{"compound": "Ta3Al5", "space_group": "P4/mmm", "system": "neutral Ta vacancy (site 1 of 3), 32-atom cell, Al-rich", "method": "DFT-PBE", "E_form [eV]": 1.39}
{"compound": "ZrGa3", "space_group": "C2/m", "system": "neutral H interstitial, 32-atom cell, Zr-rich", "method": "DFT-PBE", "E_form [eV]": 0.60}
{"compound": "AsBiLi2Mg2", "space_group": "Pmm2", "system": "point defect V_Mg^{0} (3-fold site), 36-atom simulation cell, with respect to the elemental phases", "method": "PBE+D3(BJ)", "remark": "doubtful: it includes the strain energy of another functional's geometry", "E_form [eV]": 1.62}
{"compound": "Bi2ClLaO4", "space_group": "P4/mmm", "system": "point defect O_i^{0}, 32-atom simulation cell, with respect to the elemental phases", "method": "DFT-r2SCAN", "E_form [eV]": 1.66}